Calculated properties

Q: What does DFT-r2SCAN give for an In atom (bonded to 5 O; to 6 O without the defect; 2.42 Å from the defect) at an O vacancy (charge +2; the missing O was bonded to 2 In and 2 Zn; nearest metals Zn at 2.2 Å, In at 2.4 Å, In at 2.5 Å, Zn at 2.7 Å and Ga at 3.4 Å) in amorphous In-Ga-Zn oxide (In:Ga:Zn = 3:1:1) (remark: such values missed their lab check, which had only other elements; a learned potential made the glass)?
A: The C_Q(¹¹⁵In) is 160 MHz and the EFG tensor asymmetry is 0.79.

Q: What does LAK on r2SCAN geometries give for an In atom (bonded to 6 O; 2.92 Å from the defect) at interstitial H (charge -1; as a hydroxyl; nearest metals Zn at 2.6 Å, In at 2.7 Å, In at 2.7 Å, In at 2.7 Å and In at 2.9 Å) in amorphous InGaZnO₄ cooled from the melt at 270 K/ps (remark: such values missed their lab check, which had only other elements; a learned potential made the glass; it may ionize in a larger cell; metals trap two of the electrons, and in HSE06 such forms are almost never as stable as charge +1; the sign means little, as η is near 1)?
A: The C_Q(¹¹⁵In) is 272 MHz.